Calculated properties

AM05 gives Ge2BiSbTe2Se3 (Cm) (remark: doubtful: it includes the strain energy of another functional's geometry) a Ge2BiSbTe5–Ge2BiSbSe5 mixing energy (Cm endmembers as reference) of -1.183 meV per atom. PBE+D3(BJ) predicts that ordered In0.5Ga0.5Se (P3m1, No. 156) has an average volume per atom of 26.8 Å³/atom. DFT (PBEsol) gives the ordered Hf0.5Zr0.5C(11-20) surface (R-3m, No. 166) (4.9 Å film) a work function Φ of 3.61 eV. DFT-LDA predicts that TaPbS2 (P63/mmc) has an average volume per atom of 20.8 Å³/atom. DFT (r2SCAN) predicts that Ag2BC (P-6m2, No. 187) (remark: doubtful: the cell and its end members may not have kept one structure) has an AgB–AgC mixing energy (P63/mmc endmembers as reference) of -113.4 meV per atom. PW91 gives N incorporated on the O sublattice (N_O) (next to 3 In and 1 Mg) in indium gallium magnesium oxide (InGaMgO4) (R3m, No. 160) (6.25% N) a net magnetic moment of the simulation cell (spin only) of 1 μ_B and a largest local magnetic moment (spin contribution) of 0.552 μ_B. WC predicts that the intermetallic PdAuSn8(010) surface (C222, No. 21) (17.6 Å film) has a DOS near E_F (about ±0.2 eV) of 0.465 states/eV per atom. HSEsol gives a neutral Te vacancy (site 1 of 3) in Mo2SeTe3 (P3m1) (24-atom cell) a computed largest gap near E_F of 0.326 eV, a computed energy gap between occupied and unoccupied states of 0.326 eV, a net magnetic moment of the simulation cell (spin only) of 0.000 μ_B and a largest local magnetic moment (spin contribution) of 0.031 μ_B. DFT (r2SCAN) predicts that the (100) facet of thorium ruthenium germanide (ThRu2Ge2) (I4/mmm, No. 139) (8.5 Å film) has a work function Φ of 4.23 eV. DFT (PBE) predicts that SnS2 (Fd-3m) has a computed E_gap of 1.17 eV. When SnS2 (berndtite, P-3m1) is measured, the band gap is 2.1 eV. PBEsol+SOC predicts that the ordered PtGe0.5Si0.5(100) surface (Pmn21, No. 31) (3.6 Å film) has a work function Φ of 4.80 eV. DFT (r2SCAN) predicts that the (010) facet of gallium aluminum arsenide (Ga2AlAs3) (Cmc21, No. 36) (10.4 Å film) has a mean nearest-neighbor separation of 2.417 Å, a distance between the top and bottom atomic planes of the slab of 8.593 Å and a shortest interatomic distance of 2.357 Å. PBE+D3(BJ) gives a neutral Te-on-Se antisite defect (Te_Se) in PtSeTe (P3m1, No. 156) (27-atom cell) a DOS near E_F (about ±0.4 eV) of 0.337 states/eV per atom. DFT (PBEsol) predicts that the B20 manganese silicide(001) surface (11.2 Å film) has a DOS near E_F (about ±0.2 eV) of 0.588 states/eV per atom, an electron spin polarization in an energy window around E_F of -40.30 % and a largest local magnetic moment (spin contribution) of 2.552 μ_B. DFT (r2SCAN) predicts that molybdenum chromium nitride (Mo3CrN4) (P-6m2, No. 187) has a DOS near E_F (about ±0.2 eV) of 0.499 states/eV per atom. revPBE predicts that a neutral Co vacancy (V_Co) in beta-cobalt metal (27-atom cell, from the pure elements) (remark: doubtful: it includes the strain energy of another functional's geometry) has a formation energy of 1.79 eV. In experiments on Co (fcc, Fm-3m), the vacancy formation energy is 1.25 eV (polycrystal, 833 to 1333 K, inferred from quenched-in internal friction, attribution to single vacancies uncertain, quenching). DFT (PBEsol) gives C incorporated on the N sublattice (C_N) (site 3 of 4) in yttrium indium aluminum nitride (Y6InAlN8) (C2/m, No. 12) (12.5% C) a cell length a of 21.71 Å, a lattice parameter b of 3.386 Å, a cell length c of 5.907 Å, an average nearest-neighbor distance at the 6-coordinate dopant site of 2.364 Å and a change in cell volume per atom of 1.212 %. DFT (PBE) gives manganese cobalt bismuth antimonide (MnCoBiSb3) (Pm, No. 6) (remark: doubtful: the cell and its end members may not have kept one structure) a MnCoSb4–MnCoBi4 mixing energy (P2/m endmembers as reference) of 5.296 meV per atom. DFT (PBE) gives the (0001) surface of ScInO3 (R-3) (4.8 Å film) a mean nearest-neighbor separation of 2.030 Å, a distance between the top and bottom atomic planes of the slab of 3.190 Å and a shortest interatomic distance of 2.011 Å. hybrid DFT (HSE06) gives the 9R-zinc monosulfide(11-20) surface (3.8 Å film) an ionisation energy of 6.92 eV. Experiment gives ZnS (phase not stated) an ionisation energy of 7.6 eV. DFT (PBEsol) predicts that the GeSi2N4(010) surface (P21/m, No. 11) (7.5 Å film) has a conduction band minimum below the vacuum level of 4.89 eV. DFT (PBEsol) gives C incorporated on the N sublattice (C_N) (site 3 of 4) in α-trisilicon tetranitride (P31c, No. 159) (1 in 16) a net magnetic moment of the simulation cell (spin only) of 1 μ_B and a largest local magnetic moment (spin contribution) of 0.750 μ_B. DFT (PBEsol) gives tetrasodium silicate (P-1, No. 2) a heat of formation of -2.09 eV per atom. Measurements on Na4SiO4 (P-1) find a formation enthalpy of -507.25 kcal/mol (298 K, crystalline, from the elements). DFT (PBEsol) predicts that ordered AlP0.75As0.25 (Amm2, No. 38) has a computed largest gap near E_F of 1.207 eV and a computed energy gap between occupied and unoccupied states of 1.207 eV.